Simulation summary

crystal, space group, method, result
FeLaGe2, Cmmm, r2SCAN + SOC, magnetocrystalline anisotropy constant 0.24 MJ/m³; MCA energy 0.12 meV per magnetic atom
V2TaScO6, R3, r2SCAN + SOC, magnetocrystalline anisotropy constant 0.036 MJ/m³; MCA energy 0.013 meV per magnetic atom
tetragonal perovskite MnKF3, I4/mcm, r2SCAN + SOC, magnetocrystalline anisotropy constant 0.0019 MJ/m³
AlPd6Fe2, Fmmm, r2SCAN + SOC, magnetocrystalline anisotropy constant 0.24 MJ/m³; MCA energy 0.096 meV per magnetic atom; anisotropy field 0.85 T; dimensionless magnetic hardness (κ) 0.78; theoretical maximum energy product 98 kJ/m³
Pt5Rh6Ni, Immm, r2SCAN + SOC, magnetocrystalline anisotropy constant 1.69 MJ/m³; MCA energy 1.8 meV per magnetic atom; anisotropy field 12 T; dimensionless magnetic hardness (κ) 4.16; theoretical maximum energy product 24 kJ/m³
RhFe3Zr2, P63/mmc, r2SCAN + SOC, magnetocrystalline anisotropy constant 0.38 MJ/m³; MCA energy 0.073 meV per magnetic atom
ScCo4Zn8, I4/mmm, r2SCAN + SOC, magnetocrystalline anisotropy constant 0.15 MJ/m³; MCA energy 0.040 meV per magnetic atom; anisotropy field 0.96 T; dimensionless magnetic hardness (κ) 1.13; theoretical maximum energy product 29 kJ/m³
Zn5NiZr6, Immm, r2SCAN + SOC, magnetocrystalline anisotropy constant 0.025 MJ/m³; MCA energy 0.034 meV per magnetic atom
AlFe8Zr3, R3m, r2SCAN + SOC, magnetocrystalline anisotropy constant -0.11 MJ/m³; MCA energy -0.014 meV per magnetic atom
Mn2TeS6, C2/m, r2SCAN + SOC, magnetocrystalline anisotropy constant 0.083 MJ/m³; MCA energy 0.048 meV per magnetic atom
Co3W, Pmmn, r2SCAN + SOC, magnetocrystalline anisotropy constant 2.14 MJ/m³; MCA energy 0.21 meV per magnetic atom
RhCoSi, P4/nmm, r2SCAN + SOC, magnetocrystalline anisotropy constant 0.41 MJ/m³; MCA energy 0.095 meV per magnetic atom